Computed values

We ran a search for other structures (r2SCAN, from learned potentials' guesses) on the calcium titanium arsenide CaTiAs2 (R-3m) and found that its height above the crystal of the lowest other structure that a search finds is 12 meV per atom.